Calculations on the reaction Mo(CH2CHCH)Cp(CO)2* → MoCp(CO)2* + CH2CHCH* on Mo(110) with rev-vdW-DF2 (remark: this method puts whole depositions too far uphill) yield a reaction energy at infinite separation of the adsorbed species of -0.57 eV.
With rev-vdW-DF2, we obtain for SiH2N(CH3)2* → N(CH3)2* + SiH2* on Si-terminated Mo5Si3(110) (remark: not checked against measurements) a reaction energy at infinite separation of the adsorbed species of -0.18 eV.
With r2SCAN+rVV10//rev-vdW-DF2, we obtain for the reaction cyclo[CH2CH2CH2CH2CHCH]* → cyclo[CH2CH2CH2CHCHCH]* + H* on Al-terminated γ-TiAl(110) (remark: not checked against measurements; the slab's lower magnetic state isn't used) a reaction energy at infinite separation of the adsorbed species of -0.16 eV.
With ωB97M-V//r2SCAN+rVV10, we obtain for the reaction NH2* + imidazole → N2C3H3* + NH3 on amorphous Si3N4 with 4.3×10¹⁴ cm⁻² NH2 and 4.3×10¹⁴ cm⁻² NH (in-plane cell area 1.16 nm²) (remark: not checked against measurements; its edge-sharing tetrahedra may be unusually reactive; one patch of a glass that a learned potential made; other bonds change too; the slab has a lower form) a reaction energy from the separated reactants to the adsorbed products of -0.66 eV, a reaction energy from the separated reactants to the separated products of -0.47 eV and a product desorption energy of 0.19 eV.
With RPBE//rev-vdW-DF2, we obtain for the reaction Ni(CH2CHCH2)(Cp)* → Ni(Cp)* + CH2CHCH2* on Si-terminated NiSi2(111) (remark: this method puts whole depositions too far uphill) a reaction energy at infinite separation of the adsorbed species of -1.08 eV.
With r2SCAN+rVV10//rev-vdW-DF2, we obtain for the elementary step CHOH* + * → HCO* + H* on RuAl(100) with Al termination (remark: not checked against measurements) a reaction energy at infinite separation of the adsorbed species of -0.49 eV.
Calculations on the surface reaction CCO_ads → C2_ads + O_ads on single-crystal Rh(211) with rev-vdW-DF2 (remark: not checked against measurements) yield a reaction energy at infinite separation of the adsorbed species of 0.06 eV.
With RPBE//rev-vdW-DF2, we obtain for the splitting of surface-bound CH3C(CH2)(CH3)NH2 into surface-bound CH3C(CH2)2NH2 and one hydrogen adatom on the (001) face of beta-Mo2N terminated by molybdenum and nitrogen (remark: not checked against measurements) a reaction energy at infinite separation of the adsorbed species of 0.04 eV.
With RPBE//r2SCAN+rVV10, we obtain for the reaction Ta(NtBu)(NMe2)3 → Ta(NtBu)(NMe2)2* + NMe2* (Ta(NtBu)(NMe2)3 = (tert-butylimido)tris(dimethylamido)tantalum) on clean (0001) facet of Ru (in-plane cell area 1.01 nm²) (remark: not checked against measurements) a reaction energy from the separated reactants to the adsorbed products of 0.27 eV.
Calculations on the reaction Al(iPr-amd)(CH3)2* → Al(iPr-amd)(CH3)* + CH3* on Al/Co-terminated CoAl(110) (iPr-amd: N,N'-diisopropylacetamidinate) with RPBE//rev-vdW-DF2 (remark: this method puts whole depositions too far uphill) yield a reaction energy at infinite separation of the adsorbed species of -1.26 eV.
Calculations on the reaction Ti(N(CH3)2)2NCl* → Ti(N(CH3)2)2Cl* + N* on N/Ti-terminated TiN(100) with optB88-vdW//rev-vdW-DF2 (remark: this method puts whole depositions too far uphill) yield a reaction energy at infinite separation of the adsorbed species of 2.86 eV.
With r2SCAN+rVV10, we obtain for the reaction Mo(CO)6 → Mo(CO)5* + CO on a-TiO2 with an OH site density of 4.1 sites/nm² (in-plane cell area 1.46 nm²) (remark: not checked against measurements; one patch of a glass that a learned potential made) a reaction energy from the separated reactants to the adsorbed products of -0.02 eV, a reaction energy from the separated reactants to the separated products of 0.21 eV and a product desorption energy of 0.23 eV.
Calculations on the surface reaction Ir(CH2CHCHCH2)_ads → Ir(CH2CHCCH2)_ads + H_ads on single-crystal Ir(111) with rev-vdW-DF2 (remark: this method puts whole depositions too far uphill) yield a reaction energy at infinite separation of the adsorbed species of 0.17 eV.
Calculations on the reaction Al(N(CH3)2)(CH3)2* → Al(N(CH3)2)(CH3)* + CH3* on Al-terminated Al3Ta(110) with rev-vdW-DF2 (remark: this method puts whole depositions too far uphill) yield a reaction energy at infinite separation of the adsorbed species of 0.17 eV.
With r2SCAN+rVV10, we obtain for the reaction Ru(EtCp)* + H2 → RuH* + EtCpH on amorphous WO3 with 4.1 OH per nm² (a model of tungsten's native oxide), carrying the product of O-H* + Ru(EtCp)2 → O-Ru(EtCp)* + EtCpH (in-plane cell area 1.46 nm²) (remark: not checked against measurements; a structure isn't fully relaxed; one patch of a glass that a learned potential made; the reference surface relaxed to a lower form) a reaction energy from the separated reactants to the adsorbed products of 1.34 eV and a product desorption energy of 1.61 eV.
Calculations on the reaction CH3C(CH)CH* → CH3C(C)CH* + H* on Al/Sc-terminated Al3Sc(111) with optB88-vdW//rev-vdW-DF2 (remark: not checked against measurements) yield a reaction energy at infinite separation of the adsorbed species of 0.45 eV.
With r2SCAN+rVV10//rev-vdW-DF2, we obtain for CH3C(N)NCO* → CH3CN* + NCO* on Cu(111) (remark: not checked against measurements) a reaction energy at infinite separation of the adsorbed species of -0.22 eV.
With rev-vdW-DF2, we obtain for the dissociation of adsorbed AlH3F into adsorbed AlH2F and H on the Al/Ir-terminated IrAl(110) surface (remark: this method puts whole depositions too far uphill; a bond is so stretched that an adsorbate may be little more than its pieces) a reaction energy at infinite separation of the adsorbed species of -0.43 eV.
Calculations on the reaction O-H* + SiH3Me → O-SiH2Me* + H2 (SiH3Me = methylsilane) on amorphous SiO2 with 4.1 OH per nm² (1.45 nm² cell) with rev-vdW-DF2//r2SCAN+rVV10 (remark: not checked against measurements; one patch of a glass that a learned potential made; the slab has a lower form) yield a reaction energy from the separated reactants to the adsorbed products of -1.12 eV, a reaction energy from the separated reactants to the separated products of -1.08 eV and a product desorption energy of 0.05 eV.
Calculations on the dissociation of adsorbed SiHF into adsorbed SiF and H on the Ni/Si-terminated NiSi(111) surface with rev-vdW-DF2 (remark: not checked against measurements) yield a reaction energy at infinite separation of the adsorbed species of -0.76 eV.
With optB88-vdW//rev-vdW-DF2, we obtain for the reaction CH3OH* → CH3O* + H* on Al/Ni-terminated NiAl(110) (remark: not checked against measurements) a reaction energy at infinite separation of the adsorbed species of -0.57 eV.
With r2SCAN+rVV10, we obtain for the reaction Hf(MeCp)2Me(OMe) → Hf(MeCp)2(OMe)* + Me* (Hf(MeCp)2Me(OMe) = methoxo(methyl)bis(methylcyclopentadienyl)hafnium) on bare W(110) (1.13 nm² cell) (remark: not checked against measurements) a ΔE_rxn (separated reactants → adsorbed products, surface annealed) of -4.38 eV.
With RPBE//r2SCAN+rVV10, we obtain for the reaction NH2* + H* → NH* + H2(g) (elimination from an adsorbed fragment; the group's H leaves with the other site's H) at two neighbouring top atoms (Al-NH2 and Al-H) on H-precovered AlN(0001), reaction site excepted (three out of four top-layer atoms carry H, 1.00 nm² simulation cell) (remark: not checked against measurements; the surface rearranged as it relaxed) an E_rxn to fully separated products of 0.62 eV, a ΔE(ads. products), pre-desorption reaction energy of 0.52 eV and an E_des of the gaseous product of 0.10 eV.
Calculations on the reaction CoCp(CO)2* + H* → Co(CO)2* + CpH* on Co/Si-terminated CoSi(100) with optB88-vdW//rev-vdW-DF2 (remark: this method puts whole depositions too far uphill) yield a reaction energy at infinite separation of the adsorbed species of -0.53 eV.